| Formula | Space group | Case | Method | Result |
|---|---|---|---|---|
| orthorhombic IrTl2AsO8 | Cmmm, orthorhombic | - | SCAN+rVV10 | energy of formation -0.91 eV per atom |
| Cu7Pb | Fm-3m | - | LDA | volume 12.6 Å³ per atom |
| monoclinic Ba2BiSbO2Te3 | Cm, monoclinic | - | MACE-MPA-0 (machine-learned potential) | volume 30.9 Å³ per atom |
| tetragonal Ir8Ge | I4/mmm, tetragonal | +2% isotropic strain within the (110) plane | GFN1-xTB (tight binding) | energy relative to the unstrained cell 6.462 meV/atom; mean in-plane stress, positive in tension 3.535 GPa |
| Cd3SbI3 | Pm | - | HSE | computed smallest direct gap 1.521 eV |
| HfZrTi6N8 | Fmmm | - | PET-OMAD-S (machine-learned potential) | volume 9.9 Å³ per atom |
| ScAgZn6 | Amm2 | - | SG4 | density of states within about 0.4 eV of the Fermi level 0.409 states/eV per atom |
| rhombohedral Cu2Cr3TaS8 | R-3m, rhombohedral | moments aligned in the same direction | TM | density of states within about 0.4 eV of the Fermi level 0.241 states/eV per atom; spin polarisation near the Fermi level 27.12 %; largest spin moment on one atom 2.787 μB |